Relaxed structures from a DFT study of interstitial H in amorphous In-Y oxide (In:Y = 5:1)

They can include metastable forms and reference structures, such as a clean host or a free molecule. Learned potentials proposed many of the starting structures, and made any amorphous part.

A periodic cell (HIn50O90Y10, charge +1), relaxed in r2SCAN:
151
Lattice="12.629 0 0 0 12.629 0 0 0 12.629" pbc="T T T"
O 3.032 7.068 0.41
In 7.154 7.098 0.357
O 1.069 12.424 0.482
O 9.341 3.852 0.562
O 12.209 8.136 0.611
In 0.119 10.304 0.645
In 1.111 4.14 0.71
O 11.852 5.146 0.681
O 9.441 7.135 0.756
O 10.949 1.373 1.084
O 3.107 3.779 1.059
O 7.568 11.769 1.102
Y 3.199 11.973 1.104
O 5.646 8.29 1.19
In 9.206 0.346 1.363
In 4.394 5.594 1.36
H 1.978 6.482 1.385
In 3.699 8.766 1.439
O 2.059 9.979 1.504
In 7.58 3.707 1.607
In 6.862 9.908 1.592
O 5.53 3.782 1.711
O 4.389 1.239 1.808
In 10.928 3.533 1.887
In 12.604 0.601 2.047
O 1.433 5.922 2.032
In 6.184 0.314 2.099
O 7.284 5.893 2.108
O 7.771 1.668 2.336
O 0.389 2.838 2.261
In 12.07 6.787 2.291
O 5.047 10.975 2.267
O 12.283 10.892 2.59
In 9.061 6.975 2.831
O 8.073 8.959 2.937
In 3.907 3.052 2.964
O 10.589 5.394 3.059
O 4.028 5.327 3.379
O 2.669 11.879 3.425
O 10.744 8.116 3.49
O 3.157 8.322 3.457
O 9.748 12.116 3.515
Y 1.458 9.819 3.778
O 10.78 2.747 3.876
O 7.979 3.874 3.87
In 10.649 10.181 3.85
In 2.286 6.313 4.042
O 0.593 7.583 4.025
O 0.088 0.662 4.09
O 6.394 0.022 4.206
Y 6.282 5.376 4.283
O 2.552 2.351 4.419
In 0.379 3.018 4.386
O 5.336 3.186 4.51
In 4.562 11.429 4.458
In 7.245 2.071 4.62
O 8.336 6.581 4.739
O 5.715 7.395 4.671
In 9.812 4.358 4.821
In 7.398 8.595 4.921
In 1.951 0.41 4.997
O 1.03 4.866 4.956
In 10.816 0.892 5.054
In 8.099 11.772 5.101
O 12.32 9.811 5.275
O 9.065 9.976 5.335
In 4.136 8.44 5.399
O 5.801 10.034 5.484
In 11.788 7.468 5.574
O 2.961 10.245 5.573
O 8.815 1.038 5.718
O 3.873 0.249 6.037
In 4.155 2.483 6.114
O 2.958 6.7 6.077
O 12.114 2.253 6.162
O 10.799 5.607 6.163
O 6.218 1.845 6.513
O 6.717 5.446 6.63
O 8.902 3.778 6.717
In 8.774 6.434 6.774
O 10.75 11.952 6.761
O 1.157 12.445 6.904
O 10.343 8.098 6.996
Y 1.469 5.017 7.068
O 7.639 8.294 7.117
In 12.55 10.713 7.104
O 2.384 2.87 7.227
O 7.571 11.426 7.198
O 0.377 7.123 7.496
In 2.996 11.473 7.51
In 7.023 3.486 7.635
O 4.478 8.237 7.592
O 4.873 3.901 7.702
In 4.974 6.085 7.652
In 6.079 9.643 7.722
Y 9.286 9.911 7.698
In 6.127 0.263 7.852
In 9.483 0.455 7.998
In 2.321 7.839 8.048
Y 0.354 1.725 8.055
O 1.777 9.873 8.195
Y 10.348 4.047 8.339
O 12.587 4.09 8.344
O 4.883 11.233 8.429
O 11.514 9.817 8.646
O 7.757 1.23 8.696
O 2.997 5.831 8.668
O 10.773 1.871 8.799
O 9.389 6.144 8.773
In 11.274 7.575 8.854
In 3.586 2.98 9.115
O 4.869 1.328 9.216
O 7.337 9.452 9.429
O 9.457 11.447 9.549
O 7.737 3.638 9.595
O 5.898 6.41 9.551
In 7.893 7.432 9.702
O 2.458 12.13 9.664
O 1.667 2.488 9.78
O 2.39 8.024 10.295
O 9.833 8.394 10.337
O 12.286 0.24 10.362
In 0.344 4.243 10.387
In 2.253 10.141 10.389
In 11.378 10.979 10.394
O 11.962 6.447 10.491
In 4.446 12.297 10.502
O 10.823 3.89 10.572
In 7.471 1.621 10.707
O 4.321 3.99 10.81
In 6.462 4.691 10.816
Y 3.683 6.213 10.848
In 7.896 10.877 10.903
O 6.475 12.343 10.939
In 1.466 0.949 11.233
O 0.409 9.775 11.239
Y 10.904 1.798 11.266
O 8.021 6.113 11.354
O 1.649 5.381 11.539
In 0.789 7.415 11.641
O 9.047 0.82 11.812
O 3.69 10.741 11.848
Y 10.154 5.502 11.852
O 3.473 0.971 11.957
O 0.293 2.669 11.994
O 6.599 2.878 12.108
O 5.46 5.958 12.267
In 10.011 8.818 12.39
O 7.885 9.3 12.357
O 10.737 10.752 12.447
In 4.552 2.669 12.575

A periodic cell (HIn50O90Y10, charge +1), relaxed in HSE06:
151
Lattice="12.629 0 0 0 12.629 0 0 0 12.629" pbc="T T T"
O 3.049 7.011 0.447
In 7.123 7.077 0.379
O 1.088 12.426 0.496
O 9.319 3.877 0.624
O 12.236 8.115 0.606
In 0.142 10.278 0.647
In 1.099 4.136 0.71
O 11.841 5.131 0.69
O 9.412 7.155 0.751
O 10.95 1.387 1.098
O 3.09 3.745 1.067
O 5.639 8.371 1.059
Y 3.214 11.949 1.1
O 7.582 11.81 1.171
In 9.182 0.421 1.346
In 4.365 5.532 1.361
H 1.962 6.455 1.405
In 3.696 8.701 1.465
In 6.862 9.941 1.546
O 2.097 9.962 1.494
In 7.567 3.726 1.663
O 5.52 3.752 1.707
O 4.39 1.225 1.808
In 10.927 3.55 1.912
In 12.606 0.604 2.032
O 1.411 5.908 2.045
O 7.263 5.896 2.126
In 6.181 0.325 2.152
O 0.376 2.847 2.262
In 12.063 6.802 2.297
O 5.07 11.002 2.286
O 7.758 1.691 2.362
O 12.317 10.869 2.585
In 9.054 6.999 2.83
O 7.995 8.921 2.896
In 3.912 3.025 2.973
O 10.575 5.423 3.059
O 4.011 5.304 3.38
O 10.736 8.152 3.449
O 2.676 11.857 3.435
O 3.141 8.298 3.465
O 9.801 12.139 3.543
Y 1.474 9.815 3.776
O 10.789 2.789 3.898
O 7.96 3.882 3.908
In 10.693 10.202 3.857
O 0.574 7.567 4.034
O 0.094 0.666 4.064
In 2.272 6.297 4.051
O 6.412 0.029 4.244
Y 6.269 5.39 4.307
O 2.551 2.336 4.417
In 0.396 3.019 4.38
O 5.328 3.17 4.523
In 4.564 11.425 4.467
O 5.693 7.397 4.645
In 7.243 2.078 4.656
O 8.321 6.59 4.729
In 9.798 4.385 4.824
In 7.37 8.611 4.881
In 1.946 0.399 4.982
In 10.827 0.911 5.037
O 1.045 4.849 4.982
In 8.146 11.801 5.094
O 12.342 9.818 5.283
O 9.064 9.987 5.279
In 4.126 8.426 5.404
O 5.774 10.017 5.472
In 11.805 7.469 5.592
O 2.967 10.233 5.571
O 8.835 1.061 5.716
O 3.859 0.252 6.022
O 12.151 2.225 6.14
In 4.156 2.473 6.124
O 10.78 5.638 6.147
O 2.919 6.723 6.076
O 6.227 1.865 6.547
O 6.699 5.473 6.638
O 8.905 3.805 6.737
In 8.769 6.476 6.757
O 10.742 11.942 6.763
O 1.165 12.435 6.898
O 10.36 8.115 6.993
O 7.65 8.333 7.037
Y 1.485 5.031 7.081
In 12.558 10.717 7.108
O 2.398 2.883 7.235
O 7.575 11.42 7.172
O 0.376 7.124 7.511
In 3.006 11.47 7.503
In 7.016 3.53 7.628
O 4.492 8.22 7.585
Y 9.293 9.924 7.639
O 4.864 3.91 7.708
In 4.981 6.089 7.697
In 6.082 9.639 7.681
In 6.164 0.264 7.861
In 9.527 0.455 8.02
Y 0.384 1.75 8.03
In 2.324 7.841 8.052
O 1.802 9.867 8.197
Y 10.347 4.061 8.35
O 12.589 4.1 8.344
O 4.904 11.239 8.391
O 11.527 9.824 8.647
O 7.798 1.183 8.723
O 3.004 5.857 8.673
O 9.364 6.158 8.744
O 10.81 1.882 8.791
In 11.259 7.588 8.854
In 3.6 2.963 9.122
O 4.876 1.316 9.208
O 7.329 9.397 9.381
O 9.466 11.423 9.543
O 7.684 3.62 9.589
O 5.908 6.398 9.578
O 2.471 12.118 9.648
In 7.902 7.405 9.732
O 1.674 2.477 9.774
O 2.39 8.018 10.315
O 9.823 8.377 10.343
O 12.283 0.221 10.399
In 0.334 4.233 10.386
In 2.266 10.137 10.388
In 11.388 10.964 10.399
O 11.933 6.45 10.48
In 4.45 12.299 10.491
O 10.809 3.896 10.582
In 7.465 1.609 10.709
O 4.297 3.988 10.814
In 6.444 4.675 10.835
In 7.868 10.829 10.812
Y 3.665 6.2 10.871
O 6.486 12.316 10.914
In 1.471 0.939 11.227
O 0.433 9.772 11.239
Y 10.924 1.799 11.258
O 8.008 6.098 11.381
O 1.618 5.386 11.534
In 0.758 7.417 11.606
O 9.058 0.896 11.824
O 3.694 10.764 11.82
O 3.472 0.964 11.946
Y 10.143 5.487 11.896
O 0.303 2.671 11.98
O 6.563 2.854 12.084
O 5.448 5.928 12.288
O 7.898 9.355 12.326
In 9.986 8.826 12.382
O 10.783 10.712 12.438
In 4.539 2.649 12.577

A periodic cell (HIn50O90Y10, charge -1), relaxed in r2SCAN:
151
Lattice="12.629 0 0 0 12.629 0 0 0 12.629" pbc="T T T"
O 2.955 7.356 0.098
In 10.101 8.853 0.182
O 5.704 8.593 0.316
O 1.15 12.454 0.49
O 9.35 3.886 0.565
In 6.831 6.888 0.556
O 12.278 8.104 0.552
In 0.244 10.269 0.647
O 11.817 5.161 0.701
O 9.173 7.071 0.743
In 1.089 4.141 0.771
O 10.921 1.351 1.068
O 3.124 3.693 1.097
O 7.292 12.018 1.138
Y 3.227 11.887 1.193
In 9.191 0.252 1.363
In 3.683 5.774 1.433
In 6.798 10.018 1.375
In 3.877 8.726 1.486
O 2.121 9.898 1.518
In 7.606 3.667 1.626
O 5.642 2.92 1.73
In 10.89 3.547 1.917
In 12.591 0.569 2.019
In 6.167 0.803 2.106
O 1.503 5.833 2.082
H 4.81 7.1 2.114
O 7.177 5.689 2.222
In 12.117 6.764 2.221
O 0.339 2.833 2.289
O 4.877 10.586 2.281
O 8.047 1.713 2.445
O 4.166 0.833 2.45
O 10.57 8.49 2.599
O 12.368 10.943 2.583
In 9.021 7 2.801
O 7.561 8.684 2.782
In 3.862 2.934 2.995
O 10.574 5.482 3.125
O 9.755 12.075 3.431
O 3.918 5.088 3.481
O 3.037 8.223 3.529
O 2.511 11.743 3.484
Y 1.449 9.778 3.778
In 10.733 10.187 3.79
O 10.771 2.803 3.923
O 7.944 3.879 3.989
O 0.334 7.511 4.041
O 6.423 0.017 4.134
O 0.049 0.676 4.067
In 2.165 6.254 4.08
Y 6.194 5.303 4.29
In 4.547 11.473 4.317
In 0.35 3.022 4.43
O 2.472 2.348 4.49
O 5.374 3.106 4.519
In 7.314 2.038 4.703
O 8.368 6.644 4.739
In 9.768 4.397 4.873
In 7.25 8.553 4.854
In 1.898 0.378 4.997
In 10.813 0.887 5.014
O 5.603 7.21 5.019
In 8.063 11.693 5.005
O 0.891 4.885 5.1
O 9.048 9.893 5.146
O 12.295 9.745 5.296
In 4.05 8.459 5.423
O 5.736 10.023 5.399
O 2.913 10.236 5.609
O 8.847 0.909 5.708
In 11.911 7.304 5.818
O 3.848 0.229 5.973
In 4.181 2.41 6.099
O 2.725 6.821 6.097
O 12.12 2.164 6.199
O 10.715 5.57 6.304
O 6.231 1.76 6.545
O 8.993 3.534 6.727
O 6.898 5.425 6.745
O 10.756 11.851 6.727
In 8.769 6.556 6.837
O 1.148 12.427 6.931
O 7.649 8.384 7.007
O 10.387 8.091 7.061
In 12.579 10.658 7.133
O 7.568 11.371 7.138
O 2.412 2.844 7.238
Y 1.542 4.982 7.16
In 3.026 11.469 7.479
In 7.084 3.424 7.61
O 4.925 3.927 7.591
O 4.519 8.223 7.607
Y 9.338 9.959 7.59
In 5.114 6.123 7.67
O 0.363 7.065 7.651
In 6.132 9.632 7.744
In 6.21 0.206 7.942
In 9.594 0.496 7.94
In 2.344 7.843 8.05
Y 0.388 1.712 8.117
O 1.776 9.892 8.188
Y 10.34 4.064 8.378
O 12.611 4.062 8.38
O 4.902 11.198 8.414
O 7.86 1.263 8.633
O 3.098 5.81 8.64
O 11.524 9.761 8.72
O 10.822 1.886 8.849
O 9.394 6.209 8.865
In 3.618 3.006 9.037
In 11.286 7.587 9.035
O 4.889 1.354 9.173
O 7.586 9.487 9.406
O 9.624 11.491 9.448
O 7.835 3.669 9.545
O 5.92 6.493 9.629
O 2.515 12.177 9.669
O 1.735 2.502 9.822
In 7.993 7.516 9.964
O 2.478 8.046 10.176
O 12.365 0.287 10.382
In 0.372 4.275 10.434
In 2.368 10.153 10.38
In 11.503 10.992 10.444
O 12.163 6.388 10.536
In 4.485 12.385 10.545
In 7.556 1.662 10.645
O 10.819 3.925 10.622
O 4.412 4.028 10.637
O 6.562 12.375 10.62
In 6.504 4.701 10.748
Y 3.788 6.277 10.831
O 9.977 8.064 10.759
In 8.132 11.077 10.876
O 0.537 9.805 11.228
In 1.562 0.979 11.291
Y 10.942 1.814 11.3
O 7.875 6.081 11.487
O 1.798 5.276 11.591
O 9.066 0.666 11.736
In 1.007 7.386 11.73
Y 10.154 5.656 11.833
O 3.74 10.852 11.827
O 0.31 2.672 12.023
O 6.686 2.931 12.004
O 3.628 1.069 12.082
In 4.603 2.914 12.445
O 5.242 5.574 12.508
O 8.249 9.792 12.456
O 10.919 10.793 12.492

A periodic cell (HIn50O90Y10, charge -1), relaxed in HSE06:
151
Lattice="12.629 0 0 0 12.629 0 0 0 12.629" pbc="T T T"
O 2.944 7.348 0.097
In 10.085 8.848 0.145
O 5.715 8.586 0.357
In 6.819 6.872 0.548
O 12.285 8.092 0.546
O 1.16 12.467 0.501
O 9.334 3.913 0.628
In 0.252 10.245 0.646
O 11.814 5.158 0.709
O 9.169 7.086 0.736
In 1.084 4.146 0.773
O 10.932 1.358 1.087
O 3.121 3.703 1.101
Y 3.229 11.88 1.192
O 7.316 12.022 1.215
In 9.177 0.316 1.363
In 3.669 5.776 1.438
In 6.807 10.026 1.377
In 3.873 8.72 1.493
O 2.131 9.902 1.522
O 5.651 2.931 1.733
In 7.601 3.685 1.688
In 10.901 3.561 1.934
In 12.588 0.557 2.02
In 6.165 0.803 2.14
O 1.491 5.832 2.093
H 4.779 7.102 2.121
O 7.171 5.711 2.229
In 12.118 6.777 2.227
O 0.333 2.849 2.291
O 4.88 10.586 2.286
O 4.162 0.862 2.386
O 8.029 1.728 2.48
O 10.59 8.492 2.607
O 12.384 10.944 2.566
In 9.029 7.026 2.793
O 7.616 8.732 2.778
In 3.872 2.943 2.997
O 10.569 5.502 3.122
O 9.795 12.104 3.448
O 3.911 5.089 3.477
O 3.013 8.219 3.538
O 2.542 11.746 3.5
Y 1.465 9.793 3.782
In 10.754 10.2 3.777
O 10.779 2.832 3.936
O 7.93 3.891 4.007
O 0.062 0.686 4.057
In 2.157 6.253 4.085
O 0.322 7.501 4.065
O 6.425 0.02 4.163
Y 6.185 5.327 4.297
In 4.556 11.446 4.341
In 0.367 3.026 4.423
O 2.482 2.344 4.484
O 5.365 3.106 4.531
In 7.31 2.051 4.722
O 8.377 6.654 4.727
In 7.266 8.578 4.823
In 9.759 4.415 4.863
O 5.619 7.265 4.88
In 1.907 0.383 4.994
In 10.825 0.907 5.009
In 8.106 11.728 4.997
O 0.91 4.874 5.115
O 9.07 9.926 5.128
O 12.32 9.805 5.276
In 4.059 8.435 5.411
O 5.748 10.018 5.407
O 2.954 10.227 5.604
O 8.864 0.94 5.704
In 11.916 7.268 5.829
O 3.85 0.236 5.976
In 4.181 2.411 6.105
O 2.741 6.807 6.098
O 12.145 2.16 6.181
O 10.704 5.571 6.293
O 6.245 1.789 6.563
O 8.965 3.596 6.738
O 6.84 5.463 6.725
In 8.755 6.562 6.813
O 10.755 11.856 6.755
O 1.162 12.422 6.925
O 7.674 8.403 6.956
O 10.409 8.088 7.058
In 12.589 10.663 7.128
O 7.593 11.375 7.125
O 2.427 2.853 7.247
Y 1.552 4.982 7.169
Y 9.354 9.956 7.545
In 3.038 11.463 7.477
In 7.063 3.469 7.607
O 4.914 3.915 7.621
O 0.372 7.056 7.648
O 4.543 8.195 7.582
In 5.087 6.101 7.724
In 6.137 9.625 7.686
In 6.222 0.208 7.913
In 9.603 0.47 7.978
In 2.35 7.841 8.044
Y 0.395 1.727 8.095
O 1.791 9.881 8.166
Y 10.334 4.062 8.376
O 12.611 4.064 8.384
O 4.933 11.195 8.37
O 3.089 5.824 8.646
O 7.868 1.202 8.67
O 11.537 9.767 8.716
O 10.834 1.885 8.834
O 9.364 6.202 8.823
In 11.277 7.59 9.03
In 3.623 2.96 9.056
O 4.896 1.32 9.168
O 7.545 9.411 9.375
O 7.779 3.645 9.539
O 9.605 11.451 9.475
O 5.909 6.46 9.653
O 2.537 12.141 9.651
O 1.728 2.471 9.808
In 7.986 7.456 9.949
O 2.482 8.043 10.171
O 12.354 0.269 10.409
In 0.351 4.278 10.433
In 2.376 10.142 10.38
In 11.503 10.978 10.448
O 12.15 6.401 10.527
In 4.485 12.376 10.543
O 10.8 3.931 10.621
In 7.543 1.63 10.66
O 4.378 4.013 10.653
O 9.947 8.045 10.736
O 6.557 12.342 10.694
In 6.479 4.671 10.771
Y 3.763 6.255 10.845
In 8.056 10.963 10.794
O 0.554 9.805 11.229
In 1.55 0.975 11.291
Y 10.953 1.818 11.298
O 7.866 6.052 11.493
O 1.767 5.278 11.584
In 1 7.384 11.719
O 9.082 0.784 11.785
O 3.738 10.856 11.822
Y 10.142 5.636 11.872
O 3.608 1.07 12.049
O 0.315 2.689 12.01
O 6.637 2.898 11.98
O 8.241 9.808 12.444
In 4.584 2.892 12.46
O 5.225 5.582 12.508
O 10.942 10.743 12.477

A periodic cell (HIn50O90Y10, charge +1), relaxed in r2SCAN:
151
Lattice="12.629 0 0 0 12.629 0 0 0 12.629" pbc="T T T"
O 2.985 7.127 0.3
In 7.14 7.085 0.366
O 9.351 3.846 0.536
O 1.069 12.426 0.475
O 11.852 5.154 0.638
O 12.248 8.129 0.642
In 0.122 10.293 0.635
O 9.453 7.136 0.747
In 1.102 4.17 0.776
O 10.939 1.352 1.064
O 3.093 3.754 1.05
O 7.571 11.764 1.079
Y 3.195 12 1.11
O 5.648 8.293 1.202
In 9.197 0.345 1.335
In 4.251 5.608 1.28
In 3.692 8.817 1.298
O 2.051 10.012 1.509
In 7.574 3.709 1.576
In 6.876 9.902 1.598
O 5.518 3.829 1.679
O 4.399 1.259 1.804
In 10.929 3.523 1.869
In 12.571 0.549 2.047
In 6.189 0.314 2.081
O 7.333 5.891 2.107
O 0.362 2.743 2.248
O 7.769 1.672 2.313
In 12.129 6.765 2.299
O 5.065 11.001 2.251
O 1.233 5.576 2.432
O 12.266 10.899 2.575
In 9.104 6.961 2.822
O 8.108 8.961 2.938
In 3.915 3.071 2.95
O 10.602 5.365 3.05
O 4.071 5.367 3.327
O 3.25 8.442 3.403
O 2.688 11.903 3.421
O 10.789 8.089 3.516
O 9.736 12.097 3.522
Y 1.465 9.858 3.766
In 10.638 10.167 3.844
O 10.759 2.697 3.863
O 7.989 3.865 3.863
H 0.78 5.085 3.889
In 2.435 6.509 3.921
O 0.088 0.593 4.115
O 0.67 7.657 4.071
O 6.399 0.029 4.194
Y 6.301 5.382 4.229
O 2.539 2.36 4.41
In 0.337 2.85 4.367
In 4.578 11.436 4.438
O 5.333 3.201 4.495
In 7.254 2.068 4.607
O 8.355 6.588 4.73
O 5.722 7.38 4.723
In 9.832 4.338 4.813
O 0.84 4.826 4.866
In 7.418 8.578 4.921
In 1.98 0.399 5.013
In 10.786 0.839 5.061
In 8.075 11.748 5.111
O 12.311 9.844 5.273
O 9.071 9.964 5.347
In 4.165 8.485 5.403
O 5.829 10.046 5.468
In 11.799 7.507 5.574
O 2.976 10.272 5.572
O 8.796 1.013 5.726
O 3.892 0.258 6.044
O 2.955 6.678 5.998
In 4.171 2.493 6.107
O 10.812 5.615 6.144
O 12.077 2.223 6.175
O 6.225 1.847 6.497
O 6.749 5.426 6.615
O 8.933 3.759 6.711
In 8.799 6.428 6.769
O 10.745 11.942 6.781
O 1.172 12.458 6.921
Y 1.483 5.037 7.024
O 10.365 8.094 7.023
O 7.649 8.279 7.128
In 12.558 10.72 7.112
O 2.383 2.91 7.191
O 7.563 11.409 7.21
O 0.397 7.115 7.474
In 3.006 11.48 7.527
In 7.048 3.478 7.624
In 5.005 6.079 7.611
O 4.478 8.228 7.571
O 4.889 3.897 7.696
In 6.099 9.637 7.731
Y 9.302 9.907 7.712
In 6.122 0.259 7.839
In 9.488 0.458 8.013
In 2.324 7.848 8.039
Y 0.353 1.727 8.067
O 1.776 9.877 8.178
O 0.002 4.11 8.332
Y 10.386 4.058 8.317
O 4.891 11.216 8.432
O 2.994 5.824 8.602
O 7.751 1.231 8.682
O 11.527 9.82 8.659
O 10.778 1.88 8.799
O 9.406 6.128 8.775
In 11.316 7.579 8.884
In 3.592 2.98 9.099
O 4.843 1.305 9.189
O 7.35 9.447 9.44
O 5.895 6.406 9.528
O 7.731 3.632 9.595
O 9.465 11.443 9.554
In 7.904 7.421 9.695
O 2.471 12.103 9.684
O 1.682 2.474 9.768
O 12.296 0.262 10.349
O 2.396 8.016 10.259
O 9.843 8.356 10.343
In 0.366 4.249 10.397
In 2.254 10.121 10.398
In 11.397 10.997 10.399
O 10.841 3.907 10.548
O 12.033 6.464 10.517
In 4.45 12.281 10.508
In 7.477 1.628 10.695
O 4.338 3.982 10.792
In 6.46 4.692 10.814
Y 3.704 6.219 10.787
In 7.902 10.883 10.915
O 6.475 12.348 10.93
O 0.411 9.787 11.24
In 1.466 0.966 11.252
Y 10.91 1.822 11.265
O 8.008 6.111 11.357
O 1.71 5.328 11.543
In 0.892 7.348 11.748
O 9.053 0.815 11.783
Y 10.168 5.522 11.825
O 3.7 10.699 11.884
O 3.486 0.962 11.955
O 0.3 2.686 12
O 6.609 2.876 12.106
O 5.435 5.972 12.255
In 10.016 8.818 12.386
O 7.89 9.3 12.358
O 10.736 10.75 12.445
In 4.561 2.671 12.57

A periodic cell (HIn50O90Y10, charge +1), relaxed in HSE06:
151
Lattice="12.629 0 0 0 12.629 0 0 0 12.629" pbc="T T T"
O 3.017 7.154 0.202
In 7.053 6.976 0.427
O 1.112 12.429 0.479
O 9.314 3.868 0.629
O 11.842 5.105 0.638
O 12.264 8.105 0.615
In 0.16 10.262 0.629
O 9.385 7.167 0.729
In 1.095 4.153 0.754
O 3.071 3.654 1.035
O 10.953 1.358 1.089
O 5.652 8.356 1.062
Y 3.232 11.959 1.088
O 7.607 11.783 1.163
In 9.183 0.412 1.334
In 4.034 5.554 1.269
In 3.688 8.701 1.399
In 6.892 9.91 1.519
O 2.108 9.986 1.492
In 7.546 3.713 1.628
O 5.503 3.802 1.648
O 4.43 1.216 1.785
In 10.933 3.539 1.895
In 12.614 0.572 2.026
In 6.195 0.281 2.144
O 1.415 5.75 2.138
O 0.358 2.785 2.246
O 7.351 5.887 2.173
O 7.749 1.678 2.333
In 12.206 6.759 2.298
O 5.097 10.988 2.278
O 12.331 10.897 2.561
In 9.132 7.029 2.813
In 3.948 3.016 2.931
O 8.064 8.939 2.891
O 10.606 5.444 2.985
O 4.031 5.308 3.319
O 3.198 8.301 3.417
O 2.709 11.872 3.427
O 10.807 8.177 3.467
O 9.802 12.159 3.551
Y 1.525 9.811 3.75
In 10.707 10.24 3.815
O 10.782 2.836 3.906
O 7.932 3.86 3.886
In 2.263 6.251 4.009
O 0.66 7.632 4.045
O 0.101 0.657 4.068
O 6.444 0.01 4.245
Y 6.244 5.384 4.188
In 0.423 2.988 4.343
O 2.572 2.343 4.393
O 5.327 3.164 4.499
In 4.589 11.408 4.461
In 7.234 2.055 4.607
O 5.777 7.405 4.6
In 9.753 4.487 4.735
O 8.476 6.522 4.76
In 7.428 8.619 4.862
In 1.966 0.404 4.972
In 10.837 0.957 5.044
O 0.998 4.824 5.031
In 8.191 11.814 5.113
In 4.163 8.391 5.346
O 12.346 9.857 5.285
O 9.113 9.986 5.291
H 12.099 5.222 5.435
In 11.82 7.683 5.544
O 5.818 10.011 5.465
O 3.008 10.217 5.547
O 8.847 1.108 5.719
O 11.257 5.59 5.804
O 3.886 0.26 6.014
O 3 6.649 6.032
O 12.18 2.236 6.129
In 4.149 2.488 6.104
O 6.259 1.889 6.524
O 6.615 5.473 6.573
O 8.956 4.134 6.712
In 8.597 6.423 6.834
O 10.78 11.969 6.754
O 1.194 12.461 6.893
O 10.32 7.953 6.991
O 7.634 8.331 7.003
Y 1.463 5.028 7.135
In 12.58 10.758 7.119
O 2.387 2.895 7.229
O 7.641 11.441 7.184
O 0.399 7.16 7.49
In 3.03 11.483 7.496
In 7.004 3.566 7.571
In 4.91 6.077 7.633
O 4.476 8.227 7.551
Y 9.308 9.855 7.638
O 4.857 3.891 7.695
In 6.079 9.626 7.665
In 6.183 0.276 7.838
In 9.522 0.384 8.036
Y 0.361 1.756 8.03
In 2.322 7.874 8.031
O 1.791 9.903 8.161
O 12.511 4.109 8.38
O 4.938 11.239 8.363
Y 10.24 3.98 8.516
O 2.985 5.851 8.64
O 11.511 9.784 8.599
O 7.815 1.21 8.703
O 10.776 1.848 8.81
O 9.368 6.148 8.775
In 11.304 7.539 8.874
In 3.595 2.936 9.108
O 4.888 1.303 9.18
O 7.37 9.387 9.345
O 7.762 3.676 9.5
O 5.907 6.386 9.53
O 9.495 11.383 9.532
O 2.507 12.102 9.64
O 1.668 2.465 9.755
In 7.918 7.411 9.799
O 2.398 8.025 10.237
O 12.308 0.203 10.37
In 0.326 4.233 10.42
O 9.853 8.333 10.351
In 2.288 10.127 10.385
In 11.427 10.932 10.38
O 12.009 6.435 10.522
In 4.47 12.295 10.483
In 7.496 1.59 10.689
O 10.783 3.862 10.654
O 4.338 3.97 10.765
In 6.446 4.662 10.785
Y 3.709 6.221 10.791
In 7.891 10.828 10.801
O 6.508 12.312 10.879
In 1.49 0.944 11.226
O 0.456 9.791 11.227
Y 10.958 1.756 11.294
O 7.967 6.067 11.406
O 1.701 5.313 11.52
In 0.899 7.33 11.724
O 9.069 0.859 11.807
O 3.722 10.756 11.821
O 3.505 0.97 11.923
Y 10.153 5.507 11.926
O 0.315 2.657 11.984
O 6.606 2.862 12.026
O 5.377 5.875 12.313
O 7.916 9.37 12.291
In 9.999 8.826 12.382
O 10.801 10.706 12.423
In 4.58 2.662 12.549
